Within DFT (r2SCAN), Nb3VC2N2 (space group R3m, #160) (same cell size and shape as Hf3VC2N2) is found to have a mean nearest-neighbor separation of 2.201 Å and a mean bond length between the Nb site and its 6 nearest neighbours of 2.251 Å.
YSc4InN6 (space group Cm, #8) ((100)-plane biaxial strain: +2%, cell clamped out of plane) was studied in DFT (r2SCAN), where its mean nearest-neighbor separation equals 2.262 Å, its shortest center-to-vertex distance in the N coordination polyhedron equals 2.202 Å and its longest N–X distance (X = first-shell neighbor) equals 2.436 Å.
Within PBE+D3(BJ), W2Mo2Se5Te3 (space group P3m1) (+1.2% shear strain between [11-20] and [1-100]) is found to have a mean nearest-neighbor separation of 2.579 Å, a shortest center-to-vertex distance in the Se coordination polyhedron of 2.530 Å and a longest Se–X distance (X = first-shell neighbor) of 2.556 Å.
Within DFT (PBE), TiW (space group Cmmm, #65) ((010)-plane biaxial strain: +3%, cell clamped out of plane) is found to have a mean nearest-neighbor separation of 2.801 Å, a shortest center-to-vertex distance in the W coordination polyhedron of 2.801 Å and a longest W–X distance (X = first-shell neighbor) of 2.829 Å.
Within DFT (PBE), Rb2SnO2 (space group P212121) (-1.5% biaxial strain in the (001) plane, other dimensions held) is found to have a mean nearest-neighbor separation of 2.371 Å, a shortest center-to-vertex distance in the Sn coordination polyhedron of 2.027 Å and a longest Sn–X distance (X = first-shell neighbor) of 2.112 Å.
Within DFT (PBEsol), PtPdGe (space group I-4m2, #119) (same cell size and shape as PtNiGe) is found to have a mean nearest-neighbor separation of 2.448 Å and a mean bond length between the Pd site and its 8 nearest neighbours of 2.575 Å.
Within DFT (PBEsol), InVO4 (space group Cmmm) (on the lattice of FeVO4) is found to have a mean nearest-neighbor separation of 1.796 Å and a mean bond length between the In site and its 6 nearest neighbours of 1.974 Å.
Pb3Sn2S2Se3 (space group R3m, #160) ((001)-plane biaxial strain: +3%, cell clamped out of plane) was studied in DFT (PBEsol), where its mean nearest-neighbor separation equals 2.883 Å, its shortest center-to-vertex distance in the S coordination polyhedron equals 2.722 Å and its longest S–X distance (X = first-shell neighbor) equals 3.218 Å.
Sn2Si4C5Ge (space group Pm, #6) (uniaxially strained by +2.4% along [100], zero transverse strain) was studied in DFT (r2SCAN), where its mean nearest-neighbor separation equals 2.000 Å, its shortest center-to-vertex distance in the Sn coordination polyhedron equals 2.125 Å and its longest Sn–X distance (X = first-shell neighbor) equals 2.452 Å.
Within DFT (PBE), dolomite-type SrB2SnO6 ((0001)-plane biaxial strain: +3%, cell clamped out of plane) is found to have a mean nearest-neighbor separation of 1.596 Å, a shortest center-to-vertex distance in the O coordination polyhedron of 1.399 Å and a longest O–X distance (X = first-shell neighbor) of 1.399 Å.
Within DFT (PBEsol), RbLiTa2O6 (space group Pmm2) (on the lattice of KLiTa2O6) is found to have a mean nearest-neighbor separation of 2.028 Å and a mean bond length between the Rb site and its 12 nearest neighbours of 2.838 Å.
AlN (space group F-43m) (+2% biaxial strain in the (111) plane, other dimensions held) was studied in DFT (PBE), where its mean nearest-neighbor separation equals 1.920 Å, its shortest center-to-vertex distance in the N coordination polyhedron equals 1.920 Å and its longest N–X distance (X = first-shell neighbor) equals 1.938 Å.
Within DFT (PBE), ordered Zn0.8Hg0.2S (space group I-4m2, #119) (same cell size and shape as Cd4HgS5) is found to have a mean nearest-neighbor separation of 2.554 Å and a mean bond length between the Zn site and its 4 nearest neighbours of 2.535 Å.
BaSrHf2O6 (space group P4/mmm, #123) (same cell size and shape as BaSrTi2O6) was studied in DFT (PBEsol), where its mean nearest-neighbor separation equals 2.128 Å and its mean bond length between the Hf site and its 6 nearest neighbours equals 1.967 Å.
Within DFT (r2SCAN), Cs4CdPb3Br12 (space group Im-3m) (+2.4% biaxial strain in the (001) plane, other dimensions held) is found to have a mean nearest-neighbor separation of 3.160 Å, a shortest center-to-vertex distance in the Cs coordination polyhedron of 4.179 Å and a longest Cs–X distance (X = first-shell neighbor) of 4.230 Å.
Within DFT (PBEsol), ReFe2Si (space group Fm-3m) (on the lattice of MnFe2Si) is found to have a mean nearest-neighbor separation of 2.391 Å and a mean bond length between the Re site and its 8 nearest neighbours of 2.391 Å.
Within DFT (PBEsol), Si3GeSn2 (space group I-4m2, #119) (+4.5% [001]/[110] shear strain) is found to have a mean nearest-neighbor separation of 2.499 Å, a shortest center-to-vertex distance in the Ge coordination polyhedron of 2.441 Å and a longest Ge–X distance (X = first-shell neighbor) of 2.475 Å.
Within rev-vdW-DF2, Cr2AsBr2I (space group Pmm2, #25) (same cell size and shape as Cr2PBr2I) is found to have a mean nearest-neighbor separation of 2.523 Å and a mean bond length between the As site and its 2 nearest neighbours of 2.455 Å.
Within DFT (PBEsol), an isolated sheet of GeSb2SeTe3 (uniaxial strain of +3.6% in the sheet plane, transverse to the shortest primitive vector, no Poisson relaxation) is found to have a mean nearest-neighbor separation of 2.902 Å, a z_max − z_min of the atomic positions of 10.66 Å, a shortest center-to-vertex distance in the Se coordination polyhedron of 2.641 Å and a longest Se–X distance (X = first-shell neighbor) of 2.725 Å.
A sheet of Sb2Te3 was studied in DFT (PBEsol), where its mean nearest-neighbor separation equals 3.005 Å, its z_max − z_min of the atomic positions equals 7.336 Å, its lattice parameter along the a axis equals 4.221 Å and its mean bond length between the Sb site and its 6 nearest neighbours equals 3.052 Å.
Within PBE+D3(BJ), WHfS2Te2 (space group P-6m2, #187) (same cell size and shape as WMoS2Te2) is found to have a mean nearest-neighbor separation of 2.607 Å and a mean bond length between the Hf site and its 6 nearest neighbours of 2.504 Å.
Within DFT (PBEsol), Te4Se5 (space group P1, #1) ((100)-plane biaxial strain: +1.5%, cell clamped out of plane) is found to have a mean nearest-neighbor separation of 2.603 Å, a shortest center-to-vertex distance in the Te coordination polyhedron of 2.651 Å and a longest Te–X distance (X = first-shell neighbor) of 3.330 Å.
MgSn7O8 (space group I4mm, #107) (+5.4% [100]/[001] shear strain) was studied in PBE+D3(BJ), where its mean nearest-neighbor separation equals 2.186 Å, its shortest center-to-vertex distance in the Mg coordination polyhedron equals 1.983 Å and its longest Mg–X distance (X = first-shell neighbor) equals 1.987 Å.
ordered GaP0.5Sb0.5 (space group P4/mmm, #123) (same cell size and shape as In2PSb) was studied in DFT (PBEsol), where its mean nearest-neighbor separation equals 2.881 Å and its mean bond length between the Ga site and its 6 nearest neighbours equals 2.891 Å.
TaVO5 (space group Cm) (on the lattice of TaNbO5) was studied in DFT (PBEsol), where its mean nearest-neighbor separation equals 1.821 Å and its mean bond length between the V site and its 6 nearest neighbours equals 1.984 Å.
Within DFT (PBE), AuBe5-type HfNi5 (uniaxially strained by +3% along [110], zero transverse strain) is found to have a mean nearest-neighbor separation of 2.492 Å, a shortest center-to-vertex distance in the Ni coordination polyhedron of 2.351 Å and a longest Ni–X distance (X = first-shell neighbor) of 2.947 Å.
HfZr2SiS8 (space group P-4m2, #115) (same cell size and shape as HfZr2TiS8) was studied in DFT (PBE), where its mean nearest-neighbor separation equals 2.488 Å and its mean bond length between the Si site and its 4 nearest neighbours equals 2.442 Å.
Co2RhPt (space group P3m1, #156) (same cell size and shape as Ru2RhPt) was studied in DFT (PBEsol), where its mean nearest-neighbor separation equals 2.617 Å and its mean bond length between the Co site and its 12 nearest neighbours equals 2.652 Å.
Within PBE+D3(BJ), Bi2O2S (space group R-3m, #166) (same cell size and shape as Bi2O2Se) is found to have a mean nearest-neighbor separation of 2.444 Å and a mean bond length between the S site and its 6 nearest neighbours of 2.943 Å.
Sn2HfRuO6 (space group P4/mmm) (on the lattice of Sn2HfZrO6) was studied in DFT (PBEsol), where its mean nearest-neighbor separation equals 2.195 Å and its mean bond length between the Ru site and its 6 nearest neighbours equals 2.036 Å.
Within DFT (r2SCAN), WMoNi5Ir (space group Amm2, #38) (same cell size and shape as WMoRu5Ir) is found to have a mean nearest-neighbor separation of 2.607 Å and a mean bond length between the Ni site and its 12 nearest neighbours of 2.715 Å.
Within DFT (PBEsol), CuAu (space group Pm-3m, #221) (same cell size and shape as CuZn) is found to have a mean nearest-neighbor separation of 2.524 Å and a mean bond length between the Au site and its 8 nearest neighbours of 2.524 Å.